DFT results

DFT (r2SCAN) predicts that the recoil ejection of O from the surface of initially bare Al(111), then modified (added O: 3.6 per nm²) (kick along the outward normal to the O atom, which has 3 O-Al bonds to the surface and is outermost, 0.83 nm² cell at 0 K) has a mean O–Al anchoring bond length, pre-kick of 1.82 Å, a q(O) of the kicked atom (Bader partitioning, before recoil) of -1.74 e and an average net atomic charge (Bader) per Al atom bonded to it before the recoil is applied of 1.12 e.